Simulation summary

optB88-vdW//rev-vdW-DF2 gives the reaction Rh(EtCp)(chd)(g) + 39/4 O2(g) → Rh(s) + C6H6(g) + 7 CO2(g) + 11/2 H2O(g) (chd: 1,3-cyclohexadiene) (remark: this method missed its lab check, putting depositions too far uphill) an electronic reaction energy ΔEr of -40.84 eV, a reaction free energy ΔG(T = 200 °C, pi = 1 bar for each gas) of -42.39 eV, a reaction free energy ΔG(T = 300 °C, pi = 1 bar for each gas) of -42.76 eV and a reaction free energy ΔG(T = 400 °C, pi = 1 bar for each gas) of -43.12 eV.

optB88-vdW//rev-vdW-DF2 predicts that the reaction CoCp2(g) + 2 Al(CH3)2Cl(g) + 6 H2(g) → CoAl(s) + Al(CH3)Cl2(g) + 2 CH3CHCH2(g) + 2 C2H4(g) + CH3(g) + 2 CH4(g) (remark: this method missed its lab check, putting depositions too far uphill) has an electronic reaction energy ΔEr of -2.58 eV, a reaction free energy ΔG(T = 200 °C, pi = 1 bar for each gas) of -1.47 eV, a reaction free energy ΔG(T = 300 °C, pi = 1 bar for each gas) of -1.43 eV and a reaction free energy ΔG(T = 400 °C, pi = 1 bar for each gas) of -1.36 eV.

rev-vdW-DF2 gives the reaction Ru(acac)2(CO)2(g) + 2 SiH4(g) → Ru(s) + 2 SiH3OC(CH3)(CHC(CH3)(O))(g) + 1/2 C2H4(g) + CO2(g) (acac: acetylacetonate) (remark: this method missed its lab check, putting depositions too far uphill) an electronic reaction energy ΔEr of -0.96 eV, a reaction free energy ΔG(T = 200 °C, pi = 1 bar for each gas) of -1.27 eV, a reaction free energy ΔG(T = 300 °C, pi = 1 bar for each gas) of -1.36 eV and a reaction free energy ΔG(T = 400 °C, pi = 1 bar for each gas) of -1.46 eV.

optB88-vdW//rev-vdW-DF2 predicts that conversion of one MoO₂F₂(g) with 3 CH₃CH(CH₃)OH(g) to Mo(s), releasing 3 CH₃C(CH₃)O(g), 2 H₂O(g) and 2 HF(g) (remark: this method missed its lab check, putting depositions too far uphill) has an electronic reaction energy ΔEr of 2.86 eV, a reaction free energy ΔG(T = 200 °C, pi = 1 bar for each gas) of 0.36 eV, a reaction free energy ΔG(T = 300 °C, pi = 1 bar for each gas) of -0.11 eV and a reaction free energy ΔG(T = 400 °C, pi = 1 bar for each gas) of -0.58 eV.

RPBE//rev-vdW-DF2 gives the reaction Al(C2H5)3(g) + Ni(CO)4(g) → NiAl(s) + 3 C2H4(g) + 4 CO(g) + 3/2 H2(g) (remark: this method missed its lab check, putting depositions too far uphill) an electronic reaction energy ΔEr of 3.70 eV, a reaction free energy ΔG(T = 200 °C, pi = 1 bar for each gas) of -0.99 eV, a reaction free energy ΔG(T = 300 °C, pi = 1 bar for each gas) of -1.84 eV and a reaction free energy ΔG(T = 400 °C, pi = 1 bar for each gas) of -2.68 eV.

r2SCAN+rVV10//rev-vdW-DF2 predicts that the reaction 16/3 Al3Sc(s) + Sc(Me-amd)3(g) → 4 Al4C3(s) + 1/3 ScH2(s) + 6 ScN(s) + 79/6 H2(g) (Me-amd: N,N'-dimethylacetamidinate) (remark: this method missed its lab check, putting depositions too far uphill) has an electronic reaction energy ΔEr of -15.40 eV, a reaction free energy ΔG(T = 200 °C, pi = 1 bar for each gas) of -24.06 eV, a reaction free energy ΔG(T = 300 °C, pi = 1 bar for each gas) of -25.18 eV and a reaction free energy ΔG(T = 400 °C, pi = 1 bar for each gas) of -26.34 eV.

rev-vdW-DF2 predicts that the reaction Ir(MeCp)(cod)(g) + 9/2 CH3CH2OH(g) → Ir(s) + 9/2 CH3CHO(g) + 7 C2H4(g) (cod: 1,5-cyclooctadiene) (remark: this method missed its lab check, putting depositions too far uphill) has an electronic reaction energy ΔEr of 5.66 eV, a reaction free energy ΔG(T = 200 °C, pi = 1 bar for each gas) of -0.32 eV, a reaction free energy ΔG(T = 300 °C, pi = 1 bar for each gas) of -1.39 eV and a reaction free energy ΔG(T = 400 °C, pi = 1 bar for each gas) of -2.46 eV.

optB88-vdW//rev-vdW-DF2 gives the reaction Ru(chd)(CO)3(g) + 6 Al(C2H5)3(g) → RuAl6(s) + C6H6(g) + 9 C2H4(g) + 9 C2H6(g) + 3 CO(g) + H2(g) (chd: 1,3-cyclohexadiene) (remark: this method missed its lab check, putting depositions too far uphill) an electronic reaction energy ΔEr of 2.21 eV, a reaction free energy ΔG(T = 200 °C, pi = 1 bar for each gas) of -8.13 eV, a reaction free energy ΔG(T = 300 °C, pi = 1 bar for each gas) of -10.11 eV and a reaction free energy ΔG(T = 400 °C, pi = 1 bar for each gas) of -12.04 eV.

rev-vdW-DF2 predicts that the reaction Co(EtCp)2(g) + 2 SiH3N(CH3)2(g) → CoSi2(s) + 2 cyclo[C(CHCH3)CHCHCHCH](g) + 2 HN(CH3)2(g) + 3 H2(g) (remark: this method missed its lab check, putting depositions too far uphill) has an electronic reaction energy ΔEr of 0.77 eV, a reaction free energy ΔG(T = 200 °C, pi = 1 bar for each gas) of -1.93 eV, a reaction free energy ΔG(T = 300 °C, pi = 1 bar for each gas) of -2.44 eV and a reaction free energy ΔG(T = 400 °C, pi = 1 bar for each gas) of -2.96 eV.

RPBE//rev-vdW-DF2 gives the net deposition reaction MoBr₄ (g) + 8 SiH₃Cl (g) -> MoSi₂ (s) + 2 SiBr₂ (g) + 4 SiCl₂ (g) + 12 H₂ (g) (remark: this method missed its lab check, putting depositions too far uphill) an electronic reaction energy ΔEr of 4.50 eV, a reaction free energy ΔG(T = 200 °C, pi = 1 bar for each gas) of -1.23 eV, a reaction free energy ΔG(T = 300 °C, pi = 1 bar for each gas) of -2.29 eV and a reaction free energy ΔG(T = 400 °C, pi = 1 bar for each gas) of -3.36 eV.

optB88-vdW//rev-vdW-DF2 gives the reaction 1/2 [NiCl2]2(g) + 6 SiH3Cl(g) → NiSi2(s) + 4 SiCl2(g) + 9 H2(g) (remark: this method missed its lab check, putting depositions too far uphill) an electronic reaction energy ΔEr of 1.85 eV, a reaction free energy ΔG(T = 200 °C, pi = 1 bar for each gas) of -2.15 eV, a reaction free energy ΔG(T = 300 °C, pi = 1 bar for each gas) of -2.88 eV and a reaction free energy ΔG(T = 400 °C, pi = 1 bar for each gas) of -3.62 eV.

RPBE//rev-vdW-DF2 gives the reaction NbI5(g) + Si2Cl6(g) + 11/2 H2(g) → NbSi2(s) + 6 HCl(g) + 5 HI(g) (remark: this method missed its lab check, putting depositions too far uphill) an electronic reaction energy ΔEr of 5.48 eV, a reaction free energy ΔG(T = 200 °C, pi = 1 bar for each gas) of 2.78 eV, a reaction free energy ΔG(T = 300 °C, pi = 1 bar for each gas) of 2.25 eV and a reaction free energy ΔG(T = 400 °C, pi = 1 bar for each gas) of 1.74 eV.

r2SCAN+rVV10//rev-vdW-DF2 predicts that the reaction Cu(hfac)(vtms)(g) + 3 AlH3(N(CH3)3)(g) → CuAl2(s) + AlH2(hfac)(g) + vtms(g) + 3 N(CH3)3(g) + 7/2 H2(g) (hfac: hexafluoroacetylacetonate, vtms: vinyltrimethylsilane, SiC5H12) (remark: this method missed its lab check, putting depositions too far uphill) has an electronic reaction energy ΔEr of -1.35 eV, a reaction free energy ΔG(T = 200 °C, pi = 1 bar for each gas) of -4.36 eV, a reaction free energy ΔG(T = 300 °C, pi = 1 bar for each gas) of -4.94 eV and a reaction free energy ΔG(T = 400 °C, pi = 1 bar for each gas) of -5.53 eV.

RPBE//rev-vdW-DF2 gives the reaction Ti(CH3)2Cp2(g) + 4 SiHCl3(g) + 4 H2(g) → TiSi2(s) + 2 SiCl4(g) + 6 C2H4(g) + 4 HCl(g) (remark: this method missed its lab check, putting depositions too far uphill) an electronic reaction energy ΔEr of 2.72 eV, a reaction free energy ΔG(T = 200 °C, pi = 1 bar for each gas) of 0.63 eV, a reaction free energy ΔG(T = 300 °C, pi = 1 bar for each gas) of 0.11 eV and a reaction free energy ΔG(T = 400 °C, pi = 1 bar for each gas) of -0.38 eV.